Computed values

compound	space group	case	theory	remark	result	lab value
Ti3Sn	Pm-3m	ε_[001] = +1.5%, uniaxial	PBE	-	DOS near EF (about ±0.2 eV) 1.427 states/eV per atom; avg. Fermi velocity vF 1.820 10⁵ m/s; elastic strain energy 0.432 meV per atom; uniaxial stress (tension positive) 0.507 GPa	-
PrVO2S	P4/mmm	-	PBE	-	V/N 14.6 Å³ per atom	-
HfZrGe2O8	I-4	(001) in-plane biaxial strain of -1.5%	PBE	-	V/N 10.5 Å³ per atom	-
Mn2TeSe2O8	C2/c	-	PBE+U	-	net magnetization 0.00 μ_B/atom	-
ordered Hf0.5Ti0.5O2	R-3m	-	PBEsol	-	calculated bandgap energy 1.55 eV	Hf0.5Ti0.5O2 (orthorhombic, Pbcn): optical gap 3.42 eV (nanostructure, nanocrystalline sputtered film, allowed indirect transition, optical transmission)
Mn3Ni6InGa2	P-3m1	(0001) in-plane biaxial strain of -1.2%	MACE-MPA-0 (machine-learned potential)	-	elastic strain energy 3.457 meV per atom; mean in-plane stress (negative in compression) -3.615 GPa	-
W2GeSiO8	P3m1	-	PBEsol	-	V/N 21.8 Å³ per atom	-
ScTaO4 (scandium orthotantalate)	I-4m2	-	r2SCAN	-	calculated Eg (direct) 3.444 eV	-
EuPdAl4	Pmma	-	PBE+U	-	formation energy per atom -0.49 eV/atom	-
SrPbSn2O6	I-42m	ε_[001] = +2%, uniaxial	MACE-MPA-0 (machine-learned potential)	-	V/N 13.9 Å³ per atom	-
Ga5N2P2As	Cm	-	MACE-MPA-0 (machine-learned potential)	-	formation energy per atom -0.25 eV/atom	-
TiSiO4	Cmmm	+1.6% biaxial strain in the (001) plane	PBE	without LO-TO splitting	highest-frequency Γ mode without LO–TO splitting 798 cm-1	-